Computed values

r2SCAN run on Zr2Ti2VN5 [R-3m], Hf-for-Zr substitution (Hf_Zr), 1 of 8 replaced finished: lattice constant a = 3.083 Å, lattice constant c = 37.65 Å, mean distance from the doped site to its 6 nearest neighbours = 2.221 Å
r2SCAN run on MgZrRuRh [P4mm], Sn-for-Mg substitution (SnMg), 1 of 8 replaced finished: lattice constant a = 3.221 Å, lattice constant c = 6.280 Å, mean distance from the doped site to its 14 nearest neighbours = 2.954 Å, change in volume per atom = 0.670 %
r2SCAN+D3(BJ) run on CaCdI4 [C2/m] finished: lattice constant a = 15.89 Å, lattice constant b = 4.358 Å, lattice constant c = 7.551 Å
r2SCAN run on PtCu3Al3 [R3m], Zn substituting for Al (next to 9 Al and 3 Pt), 1 in 12 finished: lattice constant a = 2.774 Å, lattice constant c = 43.23 Å, mean distance from the doped site to its 12 nearest neighbours = 2.727 Å, change in volume per atom = -0.521 %
r2SCAN run on V3Ru [Cmcm], Ta-for-vanadium substitution (Ta_V) (site 1 of 2), x_Ta = 8.33% finished: lattice constant a = 6.013 Å, lattice constant b = 8.452 Å, lattice constant c = 4.239 Å, mean distance from the doped site to its 14 nearest neighbours = 2.784 Å, change in volume per atom = 2.361 %
r2SCAN run on ordered Ge0.6Si0.4 [Imm2] finished: lattice constant a = 3.938 Å, lattice constant b = 3.940 Å, lattice constant c = 27.85 Å, density = 4.212 g/cm³, mean distance to the nearest neighbour = 2.400 Å, mean distance from Ge to its 4 nearest neighbours = 2.423 Å
PBEsol run on K4CuP2 [R-3m] finished: lattice constant a = 5.483 Å, lattice constant c = 26.07 Å, density = 2.069 g/cm³, mean distance to the nearest neighbour = 2.804 Å, mean distance from Cu to its 2 nearest neighbours = 2.156 Å
r2SCAN run on ordered La4Ge2.5Sn0.5 [I-4], As-for-Ge substitution (AsGe) (site 1 of 2), 1 of 10 replaced finished: lattice constant a = 9.467 Å, lattice constant c = 9.444 Å, mean distance from the doped site to its 8 nearest neighbours = 3.272 Å, change in volume per atom = -0.459 %
r2SCAN run on Hf2Zr3Sb3 [P63/mcm], Ti-for-Hf substitution (TiHf), 1 of 8 replaced finished: lattice constant a = 8.435 Å, lattice constant c = 5.716 Å, mean distance from the doped site to its 8 nearest neighbours = 2.909 Å, change in volume per atom = -0.845 %
r2SCAN run on aluminum(III) oxide [Pm], Cl-for-O substitution (ClO) (site 8 of 9), 1 of 18 replaced finished: lattice constant a = 7.343 Å, lattice constant b = 3.024 Å, lattice constant c = 7.645 Å, mean distance from the doped site to its 3 nearest neighbours = 2.494 Å, change in volume per atom = 2.087 %
r2SCAN run on delafossite copper indium oxide, Ru-for-Cu substitution (RuCu), 1 of 7 replaced finished: lattice constant a = 3.291 Å, lattice constant c = 17.55 Å, mean distance from the doped site to its 2 nearest neighbours = 1.993 Å, change in volume per atom = 0.350 %
HSE06 run on MgY2Te4 [C2/m] finished: lattice constant a = 15.78 Å, lattice constant b = 4.315 Å, lattice constant c = 7.547 Å, density = 5.224 g/cm³, mean distance to the nearest neighbour = 2.975 Å, β of the conventional cell = 118.1 °